Computed values

TiCF7 in P-1 was studied in r2SCAN+U+rVV10, where its formation energy equals -2.75 eV per atom.

Zr2IrSn in C2/m was studied in DFT-r2SCAN, where its formation energy equals -0.77 eV per atom.

Within r2SCAN+rVV10, Sn4As2Se in Cmcm is found to have a formation energy of -0.16 eV per atom.

Within DFT-r2SCAN, Ca2CuSe3 in P2_1/c is found to have a formation energy of -1.48 eV per atom.